Calculated properties

Q: What does hybrid DFT (HSE06) give for a missing C atom paired with a substitutional N impurity at the C site in 4H-SiC (4H polytype, charge 0, spin 1/2, on the hexagonal site of C and the quasi-cubic site of C, about Cs symmetry, nucleus: C with 4 Si at 1.87 to 1.90 Å, 1.88 Å from the atom with the most spin, mean of 2 alike)?
A: The ¹³C Fermi contact term a is 23.0 MHz, the axial component b of the carbon-13 hyperfine tensor (A∥ = a + 2b) is 7.26 MHz, the integrated spin magnetization in the atom's Voronoi volume is 0.068 electrons, the PAW-sphere s spin population of the atom is 0.004 electrons and the atomic p spin population ρp (PAW sphere) is 0.037 electrons.